{"formula": "K3BaI4", "sg": "No. 194", "xc": "r2SCAN+rVV10", "effective hole mass parallel to the ab plane [mₑ]": 0.52}
{"formula": "CsLiMoF6", "sg": "No. 5", "xc": "r2SCAN+U", "hole effective mass at 5° from [10−1] [mₑ]": 23}
{"formula": "CsGdMnS3", "sg": "No. 63", "xc": "r2SCAN+rVV10", "hole effective mass along the a axis [mₑ]": 3.4, "c-axis hole effective mass [mₑ]": 5.5, "hole effective mass along [010] [mₑ]": 5.9}
{"formula": "ZnGa2TeSe3", "sg": "No. 1", "xc": "r2SCAN+rVV10", "hole effective mass at 3° from [11−1] [mₑ]": 0.19, "hole effective mass at 8° from [111] [mₑ]": 1.4, "hole effective mass at 3° from [1−10] [mₑ]": 3.3}
{"formula": "ordered Cs1.5Na0.5NpS3", "sg": "No. 12", "xc": "r2SCAN+rVV10", "effective mass of holes at 9° to the bc-plane normal [mₑ]": 4.4, "hole effective mass at 9° from the c axis [mₑ]": 14}
{"formula": "Ga5P3Se2S", "sg": "No. 25", "xc": "r2SCAN meta-GGA", "hole effective mass along the a axis [mₑ]": 0.40, "c-axis hole effective mass [mₑ]": 2.0}
{"formula": "Ca2BiRhO6", "sg": "No. 14", "xc": "r2SCAN meta-GGA", "hole effective mass along [010] [mₑ]": 1.9, "effective mass of holes at 9° to the bc-plane normal [mₑ]": 2.0, "hole effective mass at 9° from the c axis [mₑ]": 2.5}
{"formula": "Cs2Sn2SeS2", "sg": "C2/m", "xc": "r2SCAN+rVV10", "hole effective mass along [010] [mₑ]": 0.39, "hole effective mass along the a axis [mₑ]": 0.57, "hole effective mass perpendicular to the ab plane [mₑ]": 1.1}